When the (010) surface of Al3BNP3 in Cm (5.2 Å film) is calculated with DFT (PBEsol), the conduction band minimum below the vacuum level is 5.12 eV. When a neutral Ge vacancy in PbGe2Br6 in R-3m (36-atom cell) is calculated with HSE06 hybrid DFT (remark: doubtful: the moment doesn't fit the electron count, so bands are partly filled on this k-mesh), the calculated largest spacing between adjacent energy levels near the Fermi level is 2.164 eV, the calculated E_LUMO − E_HOMO is 0.000 eV, the total magnetization of the cell is 1 Bohr magnetons and the max. atomic spin moment m_s is 0.088 Bohr magnetons. When Ga substituting for Si in SiWO5 in C2/c (1 in 4) is calculated with r2SCAN meta-GGA, the total magnetization of the cell is 1 Bohr magnetons and the max. atomic spin moment m_s is 0.088 Bohr magnetons. When the (001) surface of CaPt4Ge2 in P42/mnm (5.9 Å film) is calculated with r2SCAN meta-GGA, the surface energy γ is 1.41 J m-2. We ran DFT (PBEsol) on the neutral N vacancy (4-fold site) in RbCaH₆N₃ in C2/c (44 atoms per supercell, pure elements as reference) and found that its defect formation energy is 2.52 eV. We ran r2SCAN+rVV10 on Nb on the Mo site in W₂MoSe₂Te₄ in P6̄m2 (sublattice concentration 1/4) and found that its substitutional energy is -1.13 eV. When N on the O site in Zr₂O in P3̄m1 (sublattice concentration 1/9) is calculated with r2SCAN meta-GGA, the electronic DOS in a window of about ±0.4 eV centered on the Fermi energy is 0.339 states/eV per atom. We ran sX-LDA on ZrW₂Cr₂MoN₆ in P312 and found that its calculated bandgap energy is 0.00 eV. We ran AM05 on Ag₉Ga₂Sn₁₆ in Cm (distant pair) and found that its electronic DOS in a window of about ±0.4 eV centered on the Fermi energy is 0.393 states/eV per atom. When a two-dimensional structure of Sn₃ZnO₄ in Amm2 (2 ML) is calculated with rVV10 (remark: doubtful), the conduction band minimum below the vacuum level is 3.16 eV. We ran MACE-MPA-0 (machine-learned potential) on Se on the Bi site in cubic K₃Bi (sublattice concentration 1/8) and found that its substitutional energy is -1.16 eV. When Hf₂Nb₂C₃ in P1̄ is calculated with DFT (PBEsol), the electronic DOS in a window of about ±0.4 eV centered on the Fermi energy is 0.320 states/eV per atom. When BaTiF₆ in Fm3̄m is calculated with r2SCAN meta-GGA, the average volume per atom is 22.3 Å^3/atom. When vanadium on the Pt site in PtCu₃ in Pm3̄m (sublattice concentration 1/8) is calculated with PET-OMat-S (machine-learned potential), the substitutional energy is 1.49 eV. We ran optB88-vdW on Sn₂PtSe₆ in P3̄1m and found that its formation energy from the elements is -0.35 eV atom⁻¹. We ran r2SCAN meta-GGA on Ge on the As site in ZnSiPAs in I2₁2₁2₁ (sublattice concentration 1/8) and found that its lattice parameter a is 5.453 angstrom, its lattice constant b is 5.485 angstrom, its c-axis lattice parameter is 10.80 angstrom, its average distance from the dopant site to its 4 nearest neighbors is 2.405 angstrom and its relative variation of the volume per atom is 0.180 %. We ran DFT (PBEsol) on MnFe2Co3 in Cmmm and found that its average volume per atom is 10.9 Å^3/atom. We ran HSE06 hybrid DFT on Pt substituting for Zn in wurtzite ZnSe in P63mc (1 in 18) and found that its calculated E_LUMO − E_HOMO is 1.039 eV, its total magnetization of the cell is 2 Bohr magnetons and its max. atomic spin moment m_s is 0.951 Bohr magnetons. When Cd on the Ga site (site 1 of 2) in ordered Ga₀.₆Al₀.₄N in Imm2 (sublattice concentration 1/15) is calculated with r2SCAN+rVV10, the total magnetization of the cell is 1 Bohr magnetons and the max. atomic spin moment m_s is 0.264 Bohr magnetons. We ran r2SCAN meta-GGA on Ti₃TaAl₂C₂ in P3m1 and found that its electronic DOS in a window of about ±0.4 eV centered on the Fermi energy is 0.351 states/eV per atom. When TiNb₄Ge₃ in I4/mcm is calculated with DFT (PBEsol), the electronic DOS in a window of about ±0.4 eV centered on the Fermi energy is 0.643 states/eV per atom, the shear modulus (VRH average) is 95.50 GPa, the Hill Young's modulus E_H is 244.8 GPa, the single-crystal elastic constant C11 is 348.5 GPa, the single-crystal elastic constant C12 is 128.4 GPa and the single-crystal elastic constant C13 is 105.5 GPa. When TaTi₃Cu₆Ga₂ in Cm is calculated with DFT (PBEsol) (remark: doubtful: it relaxed to a cell whose proportions differ from the given one's by over 8%), the formation energy from the elements is -0.07 eV atom⁻¹. When a two-dimensional structure of TlCuSe in P4/nmm (1 ML) is calculated with HSE06 hybrid DFT, the valence band maximum below the vacuum level is 3.39 eV. We ran DFT (PBEsol) on Mo₂C in P3̄1m and found that its average volume per atom is 12.2 Å^3/atom.